Within ωB97M-V with measured sublimation enthalpies and rev-vdW-DF2's formation energy of the solid, the reaction 5 Ti(CH3CH(CH3)O)4(g) + 3 SiH4(g) → Ti5Si3(s) + 20 CH3C(CH3)O(g) + 16 H2(g) (remark: this method missed its lab check) is found to have a 298 K reaction enthalpy of 23.36 eV.
the reaction Ru(PhEt)(chd)(g) + 5/2 CH3OH(g) → Ru(s) + 7 C2H4(g) + 5/2 CO(g) (PhEt: ethylbenzene, chd: 1,3-cyclohexadiene) was studied in CCSD(T) with measured sublimation enthalpies, where its 298 K reaction enthalpy equals 4.11 eV.
Within ωB97M(2) with measured sublimation enthalpies, the reaction 1/3 [CuI]3(g) + SiH(CH3)3(g) → Cu(s) + SiI(CH3)3(g) + 1/2 H2(g) (remark: the same calculation in ωB97M-V missed its lab check) is found to have a 298 K reaction enthalpy of -0.37 eV.
Within ωB97M(2) with measured sublimation enthalpies, the reaction Rh(hfac)(CO)2(g) + 5/2 H2(g) → Rh(s) + 2 CF3CHO(g) + 2 CO(g) + CH4(g) (hfac: hexafluoroacetylacetonate) (remark: the same calculation in ωB97M-V missed its lab check) is found to have a 298 K reaction enthalpy of 0.40 eV.
the reaction Sc(Me-amd)3(g) + SiH4(g) → ScSi(s) + 3 C2H4(g) + 6 HCN(g) + 13/2 H2(g) (Me-amd: N,N'-dimethylacetamidinate) was studied in ωB97M-V with measured sublimation enthalpies and rev-vdW-DF2's formation energy of the solid (remark: this method missed its lab check), where its 298 K reaction enthalpy equals 12.25 eV.
Within CCSD(T) with measured sublimation enthalpies, the reaction 3 MoO2Cl2(g) + 2 (CH3)2NNH2(g) → Mo(s) + 2 MoOCl3(g) + 4 CO(g) + 8 H2(g) + 2 N2(g) is found to have a 298 K reaction enthalpy of 3.11 eV.
Within ωB97M-V with measured sublimation enthalpies, the reaction Ir(hfac)(CO)2(g) + 5/2 H2(g) + 5 O2(g) → Ir(s) + 7 CO2(g) + 6 HF(g) (hfac: hexafluoroacetylacetonate) (remark: this method missed its lab check) is found to have a 298 K reaction enthalpy of -25.25 eV.
the reaction Ni(EtCp)2(g) + 5 CH3CH(CH3)OH(g) → Ni(s) + 5 CH3C(CH3)O(g) + 7 C2H4(g) was studied in ωB97M-V with measured sublimation enthalpies (remark: this method missed its lab check), where its 298 K reaction enthalpy equals 4.48 eV.
the reaction TiF4(g) + 7/2 SiHCl3(g) + 4 H2(g) → TiSi2(s) + SiHF3(g) + 1/2 SiF2(g) + 21/2 HCl(g) was studied in CCSD(T) with measured sublimation enthalpies and rev-vdW-DF2's formation energy of the solid, where its 298 K reaction enthalpy equals 6.53 eV.